DFT results

| Formula | System | Functional | Remark | Electric quadrupole interaction constant C_Q(⁶⁷Zn) [MHz] |
|---|---|---|---|---|
| a-InGaZnO4 at a low density of 4.75 g/cm³ | Zn atom (bonded to 4 O; 3.18 Å from the defect) at interstitial H (charge -1; as a hydroxyl; nearest metals Ga at 2.5 Å, Zn at 2.5 Å, Ga at 2.9 Å, Zn at 2.9 Å and Zn at 3.2 Å) | HSE06 on r²SCAN geometries | such values missed their lab check; a learned potential made the glass; metals trap two of the electrons, and in HSE06 such forms are almost never as stable as charge +1; includes a lasting rearrangement of the glass | 37.0 |